r2SCAN+rVV10//rev-vdW-DF2 predicts that AlH(CH3)I adsorbed on Al-terminated θ-CuAl2(001) (remark: the same calculation in rev-vdW-DF2 missed its lab check on binding energies) has a G_ads (harmonic), 10 Pa, 200 °C of -0.71 eV, a G_ads (harmonic), 10 Pa, 300 °C of -0.44 eV and a G_ads (harmonic), 10 Pa, 400 °C of -0.17 eV.